Simulation summary

Task: estimate the CCSD(T)//ωB97X-D3(BJ) result for gaseous ReO3 (name: rhenium trioxide).
Answer: vertical ionization energy 10.97 eV